First-principles data

Within r²SCAN, an O atom (bonded to 3 Ga; 2.63 Å from the defect) at an O vacancy (charge 0; the missing O was bonded to 3 Ga; nearest metals Ga at 1.4 Å, Ga at 1.6 Å, Ga at 2.6 Å, Ga at 3.3 Å and Ga at 3.3 Å) in amorphous GaZnO_x (Ga/Zn = 5/1) (remark: such values missed their lab check; a learned potential made the glass; includes a lasting rearrangement of the glass) is found to have a C_Q (e²qQ/h) of ¹⁷O of 5.64 MHz and an asymmetry parameter η of the electric field gradient tensor of 0.40.
Within HSE06 on r²SCAN geometries, an O atom (bonded to 3 In; 3.09 Å from the defect) at interstitial H (charge +1; as a hydroxyl; nearest metals Ga at 2.4 Å, In at 2.6 Å, Ga at 2.7 Å, Ga at 2.7 Å and In at 3.2 Å) in a-In–Ga–Zn–O with cation ratio In:Ga:Zn = 3:2:1 (remark: such values missed their lab check; a learned potential made the glass) is found to have a C_Q (e²qQ/h) of ¹⁷O of 5.90 MHz.
Within LAK on r²SCAN geometries, an O atom (bonded to 3 Ga; 3.99 Å from the defect) at an O vacancy holding one H (charge -1; as H on metal; the missing O was bonded to 3 Ga; nearest metals Ga at 1.6 Å, Ga at 1.9 Å, Ga at 2.1 Å, Ga at 3.2 Å and Ga at 3.4 Å) in amorphous Ga2O3 (remark: such values missed their lab check; a learned potential made the glass; metals trap two of the electrons) is found to have a C_Q (e²qQ/h) of ¹⁷O of 4.08 MHz.
An O atom (bonded to 1 In and 3 Ga; to 1 In and 2 Ga without the defect; 2.70 Å from the defect) at an O vacancy with two H 3.9 and 4.1 Å away (charge 0; as two H on metals; the missing O was bonded to 3 Ga; the metals nearest to the vacant site are Ga at 2.1 Å, Ga at 2.1 Å, Ga at 2.8 Å, Ga at 2.9 Å and Ga at 2.9 Å) in amorphous InGaO_x (In/Ga = 1/5) was studied in HSE06 on r²SCAN geometries (remark: such values missed their lab check; a learned potential made the glass; includes a lasting rearrangement of the glass), where its C_Q (e²qQ/h) of ¹⁷O equals 2.23 MHz.
An O atom (bonded to 4 In; 3.33 Å from the defect) at an O vacancy holding one H (charge +1; as H on metal; the missing O was bonded to 3 In and 1 Ga; nearest metals Ga at 1.8 Å, In at 2.2 Å, In at 2.5 Å, In at 2.8 Å and In at 3.6 Å) in a-In–Ga–Zn–O with cation ratio In:Ga:Zn = 10:1:1 was studied in HSE06 on r²SCAN geometries (remark: such values missed their lab check; a learned potential made the glass; the structure isn't a minimum in HSE06), where its C_Q (e²qQ/h) of ¹⁷O equals -0.90 MHz.
Within r²SCAN, an O atom (bonded to 2 In, 1 Ga and 1 Zn; 3.52 Å from the defect) at interstitial H (charge -1; as H on metal; nearest metals Ga at 1.6 Å, Ga at 1.9 Å, Zn at 3.1 Å, In at 3.1 Å and Ga at 3.4 Å) in a-In–Ga–Zn–O with cation ratio In:Ga:Zn = 2:1:2 (remark: such values missed their lab check; a learned potential made the glass; usually not the lowest form at this charge; includes a lasting rearrangement of the glass) is found to have a C_Q (e²qQ/h) of ¹⁷O of 2.54 MHz and an asymmetry parameter η of the electric field gradient tensor of 0.88.
An O atom (bonded to 3 In and 2 Ga; 3.26 Å from the defect) at an O vacancy holding one H (charge -1; as H on metal; the missing O was bonded to 2 In and 2 Ga; nearest metals In at 1.9 Å, Ga at 1.9 Å, Ga at 2.1 Å, In at 2.6 Å and Ga at 3.5 Å) in amorphous InGaO_x (In/Ga = 2/1) was studied in r²SCAN (remark: such values missed their lab check; a learned potential made the glass; metals trap two of the electrons, and in HSE06 such forms are almost never as stable as charge +1), where its C_Q (e²qQ/h) of ¹⁷O equals 2.05 MHz and its asymmetry parameter η of the electric field gradient tensor equals 0.64.
An O atom (bonded to 3 Ga; 3.07 Å from the defect) at an O vacancy (charge +2; the missing O was bonded to 2 Ga and 1 Zn; nearest metals Zn at 2.6 Å, Zn at 3.0 Å, Ga at 3.1 Å, Ga at 3.2 Å and Ga at 3.6 Å) in amorphous GaZnO_x (Ga/Zn = 2/1) was studied in HSE06 on r²SCAN geometries (remark: such values missed their lab check; a learned potential made the glass), where its C_Q (e²qQ/h) of ¹⁷O equals 6.24 MHz.
An O atom (bonded to 3 In and 1 Zn; 2.85 Å from the defect) at an O vacancy holding one H (charge +1; as H on metal; the missing O was bonded to 3 In and 1 Zn; nearest metals In at 2.0 Å, Zn at 2.2 Å, In at 2.2 Å, In at 2.7 Å and Zn at 3.3 Å) in amorphous InZnO_x (In/Zn = 2/1) was studied in LAK on r²SCAN geometries (remark: such values missed their lab check; a learned potential made the glass), where its C_Q (e²qQ/h) of ¹⁷O equals -3.40 MHz.
Within r²SCAN, an O atom (bonded to 1 In and 2 Ga; 2.97 Å from the defect) at interstitial H (charge +1; as a hydroxyl; nearest metals Zn at 2.4 Å, Zn at 2.5 Å, In at 2.5 Å, Ga at 2.7 Å and In at 2.7 Å) in a-In–Ga–Zn–O with cation ratio In:Ga:Zn = 2:1:3 (remark: such values missed their lab check; a learned potential made the glass; includes a lasting rearrangement of the glass) is found to have a C_Q (e²qQ/h) of ¹⁷O of 4.90 MHz and an asymmetry parameter η of the electric field gradient tensor of 0.06.
Within HSE06 on r²SCAN geometries, an O atom (bonded to 2 In and 2 Zn; 3.46 Å from the defect) at interstitial H (charge +1; as a hydroxyl; nearest metals Zn at 2.3 Å, Zn at 2.4 Å, Zn at 2.6 Å, Zn at 2.6 Å and Zn at 2.6 Å) in amorphous InZnO_x (In/Zn = 1/2) (remark: such values missed their lab check; a learned potential made the glass; the sign means little, as η is near 1) is found to have a C_Q (e²qQ/h) of ¹⁷O of -2.26 MHz.
An O atom (bonded to 1 Ga and 3 Zn at 1.92 to 2.03 Å) in amorphous In-Ga-Zn oxide (In:Ga:Zn = 1:3:6) (defect-free, quenched sample 8) was studied in HSE06 on r²SCAN geometries (remark: such values missed their lab check; a learned potential made the glass), where its C_Q (e²qQ/h) of ¹⁷O equals 2.09 MHz.
An O atom (bonded to 1 In, 1 Ga and 1 Zn; 3.62 Å from the defect) at interstitial H (charge +1; as a hydroxyl; nearest metals In at 2.5 Å, Ga at 2.6 Å, Zn at 2.6 Å, In at 2.6 Å and In at 2.7 Å) in a-In–Ga–Zn–O with cation ratio In:Ga:Zn = 3:1:1 was studied in HSE06 on r²SCAN geometries (remark: such values missed their lab check; a learned potential made the glass), where its C_Q (e²qQ/h) of ¹⁷O equals 4.53 MHz.
An O atom (bonded to 4 Zn; 2.76 Å from the defect) at interstitial H (charge -1; as a hydroxyl; nearest metals Zn at 2.4 Å, Zn at 2.4 Å, In at 2.6 Å, Zn at 2.7 Å and In at 2.9 Å) in amorphous InZnO_x (In/Zn = 1/5) was studied in r²SCAN (remark: such values missed their lab check; a learned potential made the glass; it may ionize in a larger cell; metals trap two of the electrons, and in HSE06 such forms are almost never as stable as charge +1), where its C_Q (e²qQ/h) of ¹⁷O equals 2.76 MHz and its asymmetry parameter η of the electric field gradient tensor equals 0.20.
An O atom (bonded to 3 In and 1 Zn at 2.00 to 2.28 Å) in a-In–Ga–Zn–O with cation ratio In:Ga:Zn = 2:1:1 (defect-free, melt-quenched sample 8) was studied in r²SCAN (remark: such values missed their lab check; a learned potential made the glass), where its C_Q (e²qQ/h) of ¹⁷O equals 2.73 MHz and its asymmetry parameter η of the electric field gradient tensor equals 0.73.
An O atom (bonded to 2 In and 1 Ga; 2.97 Å from the defect) at interstitial H (charge +1; as a hydroxyl; nearest metals In at 2.7 Å, Zn at 2.7 Å, Zn at 2.8 Å, In at 2.8 Å and In at 2.9 Å) in amorphous In-Ga-Zn oxide (In:Ga:Zn = 4:1:1) was studied in r²SCAN (remark: such values missed their lab check; a learned potential made the glass), where its C_Q (e²qQ/h) of ¹⁷O equals 4.91 MHz and its asymmetry parameter η of the electric field gradient tensor equals 0.51.
An O atom (bonded to 3 In; 2.40 Å from the defect) at interstitial H (charge -1; as a hydroxyl; nearest metals In at 2.5 Å, Ga at 2.7 Å, In at 2.8 Å, In at 2.8 Å and In at 3.1 Å) in amorphous InGaO_x (In/Ga = 3/1) was studied in r²SCAN (remark: such values missed their lab check; a learned potential made the glass; metals trap two of the electrons, and in HSE06 such forms are almost never as stable as charge +1), where its C_Q (e²qQ/h) of ¹⁷O equals 3.70 MHz and its asymmetry parameter η of the electric field gradient tensor equals 0.20.
Within LAK on r²SCAN geometries, an O atom (bonded to 1 Ga and 2 Zn; 3.83 Å from the defect) at interstitial H (charge -1; as a hydroxyl; nearest metals Ga at 2.4 Å, Ga at 2.5 Å, Zn at 2.8 Å, Ga at 2.8 Å and Zn at 3.3 Å) in amorphous Ga-Zn oxide (Ga:Zn = 1:2) (remark: such values missed their lab check; a learned potential made the glass; it may ionize in a larger cell; metals trap two of the electrons, and in HSE06 such forms are almost never as stable as charge +1; includes a lasting rearrangement of the glass) is found to have a C_Q (e²qQ/h) of ¹⁷O of 5.02 MHz.
Within r²SCAN, an O atom (bonded to 2 In and 1 Ga; 3.02 Å from the defect) at an O vacancy holding two H (charge +2; as one H on metal and a hydroxyl; the missing O was bonded to 2 In and 1 Ga; nearest metals Ga at 1.8 Å, In at 2.3 Å, In at 2.9 Å, In at 3.7 Å and Ga at 3.7 Å) in amorphous InGaO_x (In/Ga = 1/1) (remark: such values missed their lab check; a learned potential made the glass) is found to have a C_Q (e²qQ/h) of ¹⁷O of 4.46 MHz and an asymmetry parameter η of the electric field gradient tensor of 0.34.
An O atom (bonded to 3 Ga; 2.92 Å from the defect) at interstitial H (charge +1; as a hydroxyl; nearest metals Ga at 2.3 Å, Ga at 2.5 Å, Ga at 2.5 Å, Ga at 2.9 Å and Zn at 3.0 Å) in a-In–Ga–Zn–O with cation ratio In:Ga:Zn = 2:3:1 was studied in r²SCAN (remark: such values missed their lab check; a learned potential made the glass; includes a lasting rearrangement of the glass), where its C_Q (e²qQ/h) of ¹⁷O equals 5.94 MHz and its asymmetry parameter η of the electric field gradient tensor equals 0.10.
An O atom (bonded to 4 In at 2.07 to 2.24 Å) in amorphous In-Zn oxide (In:Zn = 5:1) (defect-free, quenched sample 7) was studied in r²SCAN (remark: such values missed their lab check; a learned potential made the glass; the sign means little, as η is near 1), where its C_Q (e²qQ/h) of ¹⁷O equals -2.18 MHz and its asymmetry parameter η of the electric field gradient tensor equals 0.97.
Within LAK on r²SCAN geometries, an O atom (bonded to 1 In and 3 Zn; 3.00 Å from the defect) at an O vacancy holding one H (charge -1; as H on metal; the missing O was bonded to 1 In and 3 Zn; nearest metals In at 1.5 Å, Zn at 1.8 Å, Zn at 1.9 Å, Zn at 2.2 Å and In at 3.3 Å) in amorphous In-Zn oxide (In:Zn = 1:3) (remark: such values missed their lab check; a learned potential made the glass; it may ionize in a larger cell; metals trap two of the electrons, and in HSE06 such forms are almost never as stable as charge +1) is found to have a C_Q (e²qQ/h) of ¹⁷O of -2.48 MHz.
An O atom (bonded to 1 In and 2 Ga; 2.63 Å from the defect) at an O vacancy (charge 0; the missing O was bonded to 1 In and 3 Ga; nearest metals Ga at 1.5 Å, Ga at 2.0 Å, Ga at 2.4 Å, In at 2.5 Å and Ga at 3.2 Å) in a-In–Ga–Zn–O with cation ratio In:Ga:Zn = 1:4:1 was studied in LAK on r²SCAN geometries (remark: such values missed their lab check; a learned potential made the glass), where its C_Q (e²qQ/h) of ¹⁷O equals 5.10 MHz.
An O atom (bonded to 1 In and 2 Ga; 3.08 Å from the defect) at an O vacancy holding two H (charge 0; as two H on metals; the missing O was bonded to 1 In and 2 Ga; nearest metals Ga at 2.0 Å, Ga at 2.2 Å, In at 2.3 Å, Ga at 2.8 Å and Ga at 3.5 Å) in amorphous InGaO_x (In/Ga = 1/2) was studied in HSE06 on r²SCAN geometries (remark: such values missed their lab check; a learned potential made the glass; the sign means little, as η is near 1), where its C_Q (e²qQ/h) of ¹⁷O equals 2.19 MHz.
Within r²SCAN, an O atom (bonded to 1 Ga and 2 Zn; 3.12 Å from the defect) at an O vacancy (charge 0; the missing O was bonded to 1 Ga and 2 Zn; nearest metals Ga at 1.5 Å, Zn at 1.6 Å, Zn at 1.7 Å, Zn at 3.5 Å and Zn at 3.6 Å) in amorphous GaZnO_x (Ga/Zn = 1/1) (remark: such values missed their lab check; a learned potential made the glass) is found to have a C_Q (e²qQ/h) of ¹⁷O of 4.17 MHz and an asymmetry parameter η of the electric field gradient tensor of 0.67.
An O atom (bonded to 4 In; 3.31 Å from the defect) at an O vacancy with one H 3.8 Å away (charge -1; as H on metal; the missing O was bonded to 1 Ga and 2 Zn; the metals nearest to the vacant site are In at 1.6 Å, In at 1.8 Å, Zn at 1.9 Å, Zn at 3.5 Å and In at 3.6 Å) in a-In–Ga–Zn–O with cation ratio In:Ga:Zn = 5:1:3 was studied in HSE06 on r²SCAN geometries (remark: such values missed their lab check; a learned potential made the glass; it may ionize in a larger cell; metals trap two of the electrons, and in HSE06 such forms are almost never as stable as charge +1), where its C_Q (e²qQ/h) of ¹⁷O equals 2.83 MHz.
An O atom (bonded to 4 Zn; 3.80 Å from the defect) at an O vacancy holding one H (charge -1; as H on metal; the missing O was bonded to 5 Zn; nearest metals Zn at 2.0 Å, Zn at 2.0 Å, Zn at 2.2 Å, Zn at 2.4 Å and Zn at 2.5 Å) in amorphous GaZnO_x (Ga/Zn = 1/5) was studied in LAK on r²SCAN geometries (remark: such values missed their lab check; a learned potential made the glass; it may ionize in a larger cell; metals trap two of the electrons, and in HSE06 such forms are almost never as stable as charge +1), where its C_Q (e²qQ/h) of ¹⁷O equals -2.64 MHz.
An O atom (bonded to 3 In; 2.58 Å from the defect) at interstitial H (charge +1; as a hydroxyl; nearest metals Zn at 2.4 Å, Ga at 2.5 Å, In at 2.7 Å, In at 2.7 Å and In at 3.0 Å) in a-In–Ga–Zn–O with cation ratio In:Ga:Zn = 5:1:6 was studied in HSE06 on r²SCAN geometries (remark: such values missed their lab check; a learned potential made the glass; includes a lasting rearrangement of the glass), where its C_Q (e²qQ/h) of ¹⁷O equals 4.65 MHz.
An O atom (bonded to 3 In and 1 Zn; 3.67 Å from the defect) at an O vacancy with one H 3.3 Å away (charge -1; as H on metal; the missing O was bonded to 3 In and 1 Zn; the metals nearest to the vacant site are In at 1.7 Å, In at 2.1 Å, In at 2.5 Å, In at 2.7 Å and Zn at 3.7 Å) in a-In–Ga–Zn–O with cation ratio In:Ga:Zn = 3:1:2 was studied in r²SCAN (remark: such values missed their lab check; a learned potential made the glass; it may ionize in a larger cell; metals trap two of the electrons, and in HSE06 such forms are almost never as stable as charge +1), where its C_Q (e²qQ/h) of ¹⁷O equals -2.71 MHz and its asymmetry parameter η of the electric field gradient tensor equals 0.76.
An O atom (bonded to 1 In and 2 Ga; 3.56 Å from the defect) at an O vacancy holding one H (charge +1; as H on metal; the missing O was bonded to 1 In, 1 Ga and 1 Zn; nearest metals Zn at 2.0 Å, Ga at 2.0 Å, In at 2.9 Å, Ga at 3.1 Å and Ga at 3.2 Å) in a-In–Ga–Zn–O with cation ratio In:Ga:Zn = 1:2:1 was studied in LAK on r²SCAN geometries (remark: such values missed their lab check; a learned potential made the glass), where its C_Q (e²qQ/h) of ¹⁷O equals 4.33 MHz.
Within r²SCAN, an O atom (bonded to 3 Zn at 1.94 to 1.95 Å) in a-In–Ga–Zn–O with cation ratio In:Ga:Zn = 1:1:4 (defect-free, melt-quenched sample 6) (remark: such values missed their lab check; a learned potential made the glass; the sign means little, as η is near 1) is found to have a C_Q (e²qQ/h) of ¹⁷O of 2.10 MHz and an asymmetry parameter η of the electric field gradient tensor of 0.97.